First-principles data

InGaZnO4 (P2/m, no. 10), O_i-Si_Ga complex, Ga and Zn ordered in rows, charge +1, on the O site with 1 Ga at 1.94 Å and 3 In at 2.21 to 2.23 Å, atom: O with 1 O at 1.44 Å, 1 Si at 1.76 Å and 1 In at 2.26 Å, part of the defect / HSE06 ΔSCF on r²SCAN geometries (remark: such values missed their lab check) / core-level O 1s binding-energy shift (relative to the mean over O's sites in the perfect crystal) 2.66 eV
hydroxylated m-HfO2(-111) with terminal and bridging OH coverages of 2.3 and 2.3 nm⁻², O atom (bonded to C, and to Hf of the surface; O-C 1.27 Å, O-surface Hf 2.20 Å) of intact adsorbed CoCp(CO)2, coverage 0.76 per nm² / r²SCAN ΔSCF on r²SCAN+rVV10 geometries (remark: not checked against measurements; a bond of the surface opens) / core-level O 1s binding-energy shift (relative to O bonded to C in gaseous CoCp(CO)2) -2.54 eV / initial-state part of the O 1s shift (relative to O bonded to C in gaseous CoCp(CO)2) -1.18 eV / final-state (screening) part of the O 1s shift (relative to O bonded to C in gaseous CoCp(CO)2) -1.36 eV
α-quartz SiO2 (P3221), vacancy of O next to interstitial H, charge +1, atom: O with 3 Si at 1.77 to 1.82 Å, 1.8 Å from the defect / HSE06 ΔSCF on r²SCAN geometries (remark: such values missed their lab check) / core-level O 1s binding-energy shift (relative to the perfect crystal) 3.05 eV
Si(100)-(2×1), with one H on each dimer atom, O atom (in CO2; bonded to C) of reacted CO2 (inserted into a surface Si-Si bond), coverage 0.85 per nm² / r²SCAN ΔSCF on r²SCAN+rVV10 geometries (remark: not checked against measurements; other products may be lower; less sure, as electrons probably drifted into a level that the hole pulls down) / core-level O 1s binding-energy shift (relative to O bonded to C in gaseous CO2) -5.76 eV / final-state (screening) part of the O 1s shift (relative to O bonded to C in gaseous CO2) -3.43 eV
HfO2/SiO2 on Si(110), O atom (bonded to 1 Si at 1.63 Å and 2 Hf at 2.20 to 2.26 Å; 2.9 Å from the defect's centre; 0.4 Å into the amorphous SiO2 from the SiO2/HfO2 interface nearest the channel's lower face) at interstitial O (charge -2; 0.8 Å into the amorphous HfO2 from the SiO2/HfO2 interface nearest the channel's lower face) in a stack / PBEsol ΔSCF on HSE06 geometries (remark: atoms' shifts narrowly missed their lab check; one small model of the interface; includes a wider rearrangement of the stack) / core-level O 1s binding-energy shift (relative to the same atom without the defect) -0.88 eV / initial-state part of the O 1s shift (relative to the same atom without the defect) -0.92 eV / final-state (screening) part of the O 1s shift (relative to the same atom without the defect) 0.04 eV
wurtzite ZnO, Sn_Zn center, charge +2, atom: O with 1 Sn at 1.97 Å and 3 Zn at 2.07 to 2.09 Å, 2.0 Å from the defect / PBEsol ΔSCF on r²SCAN geometries (remark: such values missed their lab check) / core-level O 1s binding-energy shift (relative to the perfect crystal) 1.63 eV
amorphous In-Ga-Zn oxide (In:Ga:Zn = 1:1:2), O atom (of a hydroxyl; neighbours Ga at 1.89 Å (which has 4 O), Zn at 2.16 Å (3 O), In at 2.50 Å (6 O); H at 0.966 Å; 0.97 Å from the defect) at interstitial H (charge -1; as a hydroxyl; nearest metals Ga at 2.5 Å, Zn at 2.8 Å, In at 2.9 Å, Ga at 3.0 Å and Zn at 3.3 Å) / LAK ΔSCF on r²SCAN geometries (remark: a learned potential made the glass; metals trap two of the electrons, and in HSE06 such forms are almost never as stable as charge +1; includes a lasting rearrangement of the glass; without the cell's charged background, about 0.2 eV higher per unit of positive charge) / core-level O 1s binding-energy shift (relative to its element's mean in the defect-free film) 1.73 eV